Crystal; Space group; System; observed; Functional; Remark; Result
AlW; Cmmm, #65; -; -; LDA; -; "average DOS within approximately ±0.2 eV of the Fermi level 0.483 states/eV per atom; mean Fermi velocity ⟨vF⟩ 6.995 10⁵ m/s"
BeTe4Zn3; P3m1, #156; under +5.4% shear between [1-100] and [0001]; -; PBEsol; -; lowest ω_opt(Γ) (< 0 if imaginary) 32.11 cm⁻¹
PbS2V; P63/mmc, #194; -2% (11-20) biaxial strain; -; rev-vdW-DF2; doubtful; average DOS within approximately ±0.2 eV of the Fermi level 0.339 states/eV per atom
Ti4Al2CN; P-3m1; -1% uniaxial strain along [1-100]; unstrained Ti2AlC0.5N0.5 (alloy, 211 MAX phase, P63/mmc): density = 4.2 g/cm³; PBEsol; -; "a-axis length 2.983 Å; cell length c 13.60 Å; volumetric mass density 4.277 g/cc; mean NN distance 2.257 Å; minimum first-shell distance around Ti 2.062 Å; largest Ti–ligand distance in the first coordination shell 2.081 Å"
IrMo3; Pm-3n, #223; -1.2% (001) biaxial strain; -; r2SCAN; -; average DOS within approximately ±0.2 eV of the Fermi level 1.079 states/eV per atom
C4Hf3Nb3; P3m1, #156; -; -; r2SCAN; -; atomic volume 14 Å3/atom
MoO6S; P4/mmm, #123; under 5 GPa pressure; -; PBE; -; average DOS within approximately ±0.2 eV of the Fermi level 0.413 states/eV per atom
CoTe4Ti; P2/m, #10; -; -; PBEsol; -; atomic volume 24 Å3/atom
B3C3Ce; R3m, #160; -; -; r2SCAN; -; net magnetization 0.1 Bohr magnetons per atom
cadmium(II) carbonate; R-3c, #167; lattice parameters set to MnCO3 values; -; CHGNet 0.3.0 (machine-learned potential); -; "elastic constant C11 213.6 GPa; elastic constant C12 175.9 GPa; elastic constant C13 143.2 GPa; elastic constant C33 121.9 GPa; elastic constant C44 18.15 GPa"
Ba2HfTe4; I4/mmm, #139; -; -; PBEsol; -; "volumetric mass density 6.185 g/cc; mean NN distance 2.953 Å; a-axis length 5.482 Å; cell length c 17.22 Å; mean bond length between the Hf site and its 6 nearest neighbours 2.788 Å"
yttrium orthotantalate; P-4m2, #115; -; YTaO4 (phase not stated): density = 7.5 g/cm³ (Nb-activated phosphor); r2SCAN; -; "a-axis length 3.563 Å; cell length c 5.383 Å; volumetric mass density 8.112 g/cc; mean NN distance 2.096 Å"
GaNi5Tb; Pnma, #62; -; -; PBE; -; E_f -0.4 eV atom⁻¹
cubic perovskite caesium cadmium fluoride; -; -; -; LDA; -; electron band mass 0.39 m_e
IrPd2Au3; C2/m; -0.8% biaxial strain in the (100) plane; -; PET-OMAD-S (machine-learned potential); -; "energy difference ΔE with respect to the unstrained lattice 1.561 meV/atom; avg. in-plane stress (+ = tension) -1.997 GPa"
alpha-quartz SiO2; P3221; -; -; PET-MAD-S 1.6 (machine-learned potential); -; ΔE relative to C2/c -14.88 meV/atom
Br6NiRu; -; ultrathin sheet; -; PBEsol; doubtful; maximum site-projected spin moment 0.913 μ_B
AsBiGa2; P-4m2, #115; under 2 GPa pressure; -; PBEsol; -; atomic volume 21 Å3/atom
yttrium monoaluminate; R-3c, #167; +1.5% (0001) biaxial strain; -; PBEsol; doubtful; lowest ω_opt(Γ) (< 0 if imaginary) 49.75 cm⁻¹
PbHgSe2; P-6m2; -; -; PET-OMat-S (machine-learned potential); doubtful: it includes the strain energy of another functional's geometry; E_f -0.2 eV atom⁻¹
GeO4Sn; F-43m, #216; -; -; HSE06; -; computed bandgap 3.7 eV
CuPt-ordered AsGa2P; R3m, #160; under 1 GPa pressure; GaP0.5As0.5 (alloy, F-43m) at ambient pressure: band gap = 2.05 eV; HSE06@PBE; -; computed bandgap 1.6 eV
Na2O6SnTe; R-3, #148; -; -; PBE; -; computed minimum direct energy gap 1.161 eV
zirconium orthogermanate; Pmmn, #59; -; -; r2SCAN; -; electron band mass 0.32 m_e